At the DFT-r2SCAN level, Pt1 Rh1 Ru1 [Imm2] shows a field gradient Vzz (Pt) of -1.05 ×10²¹ V/m² and a field gradient's asymmetry (Pt) of 0.85.
According to r2SCAN with spin–orbit coupling, Ga2 Hf6 Mn1 [P6̄2m] has an orbital moments (spins along c, Mn) of -0.038 μB.
According to DFT-r2SCAN, the 193Ir Mössbauer effect in B2 Ir2 Np1 Rh1 [Cmmm] has a quadrupole splitting (Ir) of 1.96 mm/s, a field gradient Vzz (Ir) of 11.4 ×10²¹ V/m² and a field gradient's asymmetry (Ir) of 0.86.
According to r2SCAN+rVV10, Hg1 Mg1 Te2 [R3m] has a quadrupole coupling size (Hg) of 2.01 MHz and a highest NQR line (Hg) of 1.00 MHz.
According to r2SCAN with HSE06 band edges, Nb on Hf's site in Ca2HfO4 [Pbam] (in the growth that favours it most) has a formation energy with Fermi level at valence band top (charge +1) of -3.43 eV, a formation energy with Fermi level at valence band top (charge 0) of 0.51 eV and a formation energy with Fermi level at valence band top (charge -1) of 5.44 eV.
At the r2SCAN+rVV10 level, As1 Na1 Pd1 Rb1 [P2₁/m] shows an energy above hull of 71 meV/atom, a cohesive energy of 2.80 eV/atom, a states at Fermi level of 0.44 per eV per atom, an unenhanced Sommerfeld coefficient of 4.16 mJ/(mol K²) and a density of 4.62 g/cm³.
According to DFT-r2SCAN, In11 Sn1 [P6/mmm] has an energy above hull of 53 meV/atom.
At the r2SCAN with spin–orbit coupling level, NbVO4 [C2/c] shows a magnetic anisotropy constant of 0.047 MJ/m³ and a magnetic anisotropy energy of 0.018 meV per magnetic atom.
According to DFT-r2SCAN, the 197Au Mössbauer spectrum of AuV3O9 [C2/c] has a quadrupole splitting (Au) of -1.37 mm/s, a field gradient Vzz (Au) of -12.9 ×10²¹ V/m² and a field gradient's asymmetry (Au) of 0.14.
At the DFT-r2SCAN level, Au2 Pt1 Sr8 [C2/m] shows a field gradient Vzz (Pt) of -7.24 ×10²¹ V/m², a field gradient's asymmetry (Pt) of 0.60, a field gradient Vzz (Au) of -11.6 ×10²¹ V/m², a field gradient's asymmetry (Au) of 0.29, a quadrupole coupling size (Au) of 154 MHz and a highest NQR line (Au) of 77.9 MHz.
At the DFT-r2SCAN level, Ag1 Cl5 Cu1 Tl2 [Cmc2₁] shows a Neel temperature of 15 K and a fastest magnon speed of 6.7 km/s.
According to DFT-r2SCAN, Ca3 Ge1 O1 [Pnma] has an electron polaron mass of 0.16 m_e and a hole polaron mass of 0.17 m_e.